[Cu(C₃H₃NS)(H₂O)₅]²⁺ dissolved in water (octahedral, doublet, ligand bound by 1 ring N; ligand, in any protonation state: thiazole) was studied in ωB97M-V/SMD//B3LYP-D4 with no outer waters, where its Wiberg bond order from Cu to the ligand's ring N equals 0.26, its lowest Wiberg bond order from Cu to water equals 0.07 and its highest Wiberg bond order from Cu to water equals 0.17.
the fcc Rh(111)/bcc Mo(110)/fcc Rh(111) sandwich with 2 atomic layers of Mo (layers named in order from the bottom, domain matching 6:5:6 in surface cells, strain within 3%, close-packed rows offset in azimuth by 19° then 19° relative to the preceding layer, one lead twinned relative to the other) was studied in r2SCAN meta-GGA (remark: an idealized interface), where its interlayer spacing (between the Mo and the upper Rh) equals 2.25 Å and its shortest Mo-Rh distance (between the Mo and the upper Rh) equals 2.41 Å.
Within ωB97X-D3(BJ), gaseous CoCl2(OH2)⁻ (triplet, in loosely held pieces, anion of: aquadichlorocobalt) is found to have a shortest Co-Cl distance of 2.176 Å and a Co-O distance of 3.240 Å.
Within r2SCAN+rVV10//rev-vdW-DF2, HCN adsorbed on Ru(0001) (remark: the same calculation in rev-vdW-DF2 missed its lab check on binding energies) is found to have a harmonic free energy of adsorption at 10 Pa (200 °C) of -1.08 eV, a harmonic free energy of adsorption at 10 Pa (300 °C) of -0.83 eV and a harmonic free energy of adsorption at 10 Pa (400 °C) of -0.58 eV.
Within r2SCAN+rVV10 with PBEsol's Born charges and ε∞, a rutile TiO₂ supercell (8 formula units) containing 2 interstitial H plus 1 Pb substituting for Ti (lowest-energy configuration found, relaxed at zero stress, space group Cm, ideal rutile axes a ≤ b, single domain, clamped, 0 K) (remark: this method missed its lab check; undoped rutile TiO2 comes out much too soft) is found to have a permittivity between fields of ±1 MV/cm (along b) of 41.9, a polarization induced by 1 MV/cm (along b, in the stiffer sense) of 3.56 μC/cm², an energy density stored at 1 MV/cm (along b, in the stiffer sense) of 1.76 J/cm³, a polarization induced by 1 MV/cm (along b, in the softer sense) of 3.69 μC/cm² and an energy density stored at 1 MV/cm (along b, in the softer sense) of 1.84 J/cm³.
Within ωB97X-D3(BJ), the RhCl(CO)₂···CH₃CH(CH₃)OH reactant complex on the gas-phase protonolysis pathway to Rh(CH₃CH(CH₃)O)(CO)₂ + HCl (singlet state) is found to have a H-Cl distance (bond that the reaction forms) of 2.30 Å and a H-Cl Mayer bond order (bond that the reaction forms) of 0.09.
Within DFT-LDA, perovskite CaTiO3 with 1 Ge for Ti in 8 formula units (stress-free, space group P-1, pseudocubic axes a ≤ b ≤ c) (remark: not checked against measurements) is found to have a lattice constant a of 3.749 Å, a lattice constant b of 3.762 Å, a lattice constant c of 3.764 Å, a volume per formula unit of 53.06 Å³, a mean bond angle at the anions that join octahedra of 153.5 degrees and a largest deviation of a cell angle from 90° of 1.1 degrees.
Within rev-vdW-DF2, the transition state for diffusion of N into the W(110) surface (the most weakly bound atom of an adsorbed layer of 5.3 N atoms/nm² (3 per cell), with the others left on the surface, between its most stable site up to 2.15 Å deep and that 2.15 to 4.3 Å deep) is found to have a vibrational frequency of N in the fixed host (lower of two modes across the path) of 619 cm⁻¹ and a vibrational frequency of N in the fixed host (higher of two modes across the path) of 702 cm⁻¹.
AlMe2Cl adsorbed on bare α-MoO3(010) (molecular adsorbate, areal density 0.77 nm⁻²) was studied in r2SCAN+rVV10 (remark: not checked against measurements; the gap nearly closes, so it's sensitive to the cell and method; at best metastable, as a reacted form is lower in r2SCAN+rVV10), where its adsorption energy (against half a free [AlMe2Cl]2 molecule) equals -0.19 eV.
Within r2SCAN meta-GGA, a free-standing 1.05 nm diameter [100] nanowire of NiSi2 (Fm-3m) (36 atoms per repeat, as Ni12Si24) (remark: this method missed its lab check on elements' work functions) is found to have a work function of 4.54 eV.
Within r2SCAN+rVV10//rev-vdW-DF2, MoO₂I on O-precovered Mo(110) (6.2 O/nm²) (slab cell with a surface area of 1.12 nm²) (remark: the same calculation in rev-vdW-DF2 missed its lab check on clean surfaces; the layer rearranges into a higher form than its reference, and a lower one may exist) is found to have an adsorption energy (negative if bound) of -5.01 eV.
Within rev-vdW-DF2, the CH₃CHCH adsorbate on Ir(111) (remark: some starts fell apart, so it may be short-lived) is found to have a shortest bond from adsorbate C to surface Ir of 2.08 Å, a longest C-H bond length within the adsorbate of 1.11 Å and a longest C-C bond length within the adsorbate of 1.52 Å.